Simulation summary

magnesium manganese germanide MgMn₄Ge₃ in P4mm by r2SCAN meta-GGA → magnetic moment 0.00 μB/atom